Simulation summary

A P atom occupying a Si lattice site in 4H-SiC (P6_3mc) (4H, Si(k) site, q = +1) was studied in GGA-PBEsol, where its distance from P to C (the 4 nearest C) equals 1.82 Å and its stretching force constant between P and C (the 4 nearest C) equals 10.3 eV/Å².